First-principles data

Crystal & Symmetry & Case & Functional & Remark & E$_f$ [eV] \\
\hline
rhombohedral Ga$_4$Al$_3$As$_7$ & R3, No. 146 & neutral antisite Al on the Ga sublattice ($\mathrm{Al_{Ga}}$) (site 2 of 2), 42-atom cell, from the pure elements & DFT (r2SCAN) & - & -0.35 \\
trigonal PdSn$_6$Bi$_2$ & P31m, No. 157 & neutral Sn vacancy defect ($\mathrm{Vac_{Sn}}$) (2-fold site), 27-atom cell, from the pure elements & hybrid DFT (HSE06) & doubtful: it includes the strain energy of another functional's geometry & 0.26 \\
trigonal HfZrTaS$_6$ & P312, No. 149 & neutral native Zr interstitial ($\mathrm{Zr_{i}}$), 27-atom cell, from the pure elements & DFT (LDA) & doubtful: it includes the strain energy of another functional's geometry & -2.66 \\
half-Heusler MgPtSn & - & neutral Pt vacancy defect ($\mathrm{Vac_{Pt}}$), 24-atom cell, from the pure elements & vdW-DF-C09 & doubtful: it includes the strain energy of another functional's geometry & 1.98 \\
monoclinic B$_8$PAs$_6$Sb & Cm, No. 8 & neutral B vacancy defect ($\mathrm{Vac_{B}}$) (site 4 of 8), 32-atom cell, from the pure elements & DFT (r2SCAN) & - & 1.56 \\
YAu2GaAl & P4/nmm & neutral Y vacancy, 30-atom cell, from the pure elements & PET-OMAD-S (machine-learned potential) & - & 3.66 \\
tetragonal TiIrPt$_2$ & P4/mmm, No. 123 & neutral Ir vacancy defect ($\mathrm{Vac_{Ir}}$), 32-atom cell, from the pure elements & SevenNet-l3i5 (machine-learned potential) & - & 1.52 \\
cubic ZrPtNi$_4$ & F-43m, No. 216 & neutral antisite Ni on the Pt sublattice ($\mathrm{Ni_{Pt}}$), 24-atom cell, from the pure elements & MACE-MPA-0 (machine-learned potential) & - & 1.13 \\
HfNbO4 & P-42_1m, tetragonal & neutral vacancy on the O sublattice (next to 2 Hf and 1 Nb), 24-atom cell, from the pure elements & MACE-MPA-0 (machine-learned potential) & - & 6.19 \\
orthorhombic Sc$_5$GaN$_6$ & Pmmm, No. 47 & neutral Sc vacancy defect ($\mathrm{Vac_{Sc}}$) (site 1 of 3), 48-atom cell, from the pure elements & PET-OMat-S (machine-learned potential) & - & 8.55 \\
orthorhombic CaFe$_2$Al$_3$ & Cmcm, No. 63 & neutral N interstitial ($\mathrm{N_{i}}$), 24-atom cell, from the pure elements & WC & doubtful: it includes the strain energy of another functional's geometry & -1.89 \\
monoclinic Hf$_5$Zr$_3$N$_2$ & C2/c, No. 15 & neutral Hf vacancy defect ($\mathrm{Vac_{Hf}}$) (12-fold site), 40-atom cell, from the pure elements & DFT-PBEsol & - & 2.74 \\
monoclinic Ta$_5$Nb$_2$MoC$_8$ & C2/m, No. 12 & neutral antisite Nb on the Ta sublattice ($\mathrm{Nb_{Ta}}$) (site 2 of 4), 32-atom cell, from the pure elements & PET-OMat-S (machine-learned potential) & - & 0.22 \\
triclinic manganese(II) tungstate & P-1, No. 2 & neutral antisite Mn on the W sublattice ($\mathrm{Mn_{W}}$), 36-atom cell, from the pure elements & hybrid DFT (HSE06) & doubtful: it includes the strain energy of another functional's geometry & 1.77 \\
Sr2AuAg3Al4 & P-4m2 & neutral Sr interstitial, 30-atom cell, from the pure elements & DFT-PBEsol & - & 2.71 \\
cubic LiHfPtAl & F-43m, No. 216 & neutral Pt vacancy defect ($\mathrm{Vac_{Pt}}$), 32-atom cell, from the pure elements & rSCAN & doubtful: it includes the strain energy of another functional's geometry & 5.70 \\